* Mg1 O6 Os1 Rh1 (P42nm, #102): r2SCAN EFG asymmetry parameter η at the Rh site 0.50
* Ba1 N3 Ni1 (C2/m, #12): HSE06 with spin–orbit coupling Seebeck coefficient at zero doping and T = 900 K 239 uV/K